First-principles data

According to HSE, Ba2PrGaSe5 (space group Cmc21) (remark: without spin-orbit coupling) has an assured electron complexity factor (HSE06) of 1.2, an assured DOS mass m_d* for electrons from HSE06 of 0.32 mₑ and a minimum vertical separation between the two lowest conduction bands near the CBM (HSE06, up to 5 eV) of 0.44 eV.